First-principles data

With HSE03, we obtain for a neutral Ba vacancy in Ba2Ag3ZnAl4 [P-4m2] (40-atom cell) a density of states within about 0.4 eV of the Fermi level of 0.529 states/eV per atom.
Calculations on Fe2Rh3Au3Al4 [I4/mmm] with PBEsol yield a density of states within about 0.4 eV of the Fermi level of 0.523 states/eV per atom, a spin polarisation near the Fermi level of -43.19 % and a largest spin moment on one atom of 2.897 μB.